First-principles data

compound & space group & method & calculated band-gap energy [eV] & experiment \\
\hline
Zr3TiAs4 & P3m1 & r²SCAN & 0.00 & - \\
B27 TiSi & - & HSE & 0.00 & band gap 0 eV (metallic, no gap) \\
RbLaZnS3 & Cmcm & r2SCAN+rVV10 & 3.04 & - \\
Fe$_{3}$CrV$_{4}$O$_{16}$ & C2, monoclinic & HSE & 3.23 & - \\